Crystal & Symmetry & Functional & Remark & Energy measured from that of the P-3m1 ordering with an unlike-pair fraction of 50% [meV/atom] \\
\hline
InScN2 & #156 & DFT (LDA) & doubtful: it includes the strain energy of another functional's geometry & 4.292 \\